DFT results

Cl replacing Sc at the coincidence heterointerface of Al₃Sc(111) and the Ti-terminated (111) face of TiN, one solute per 0.87 nm² of interface, lattice-matched at 1:4 surface cells with a 0° twist, mismatch strain of -3.4% and -3.4% taken up by TiN by DFT (r2SCAN) (remark: not checked against measurements; an idealized interface, with no sites tried inside the TiN; the conductor would break within itself first) → E_seg^FS, substitutional solute from bulk Al₃Sc to the Al₃Sc fracture surface (negative = bound) -3.28 eV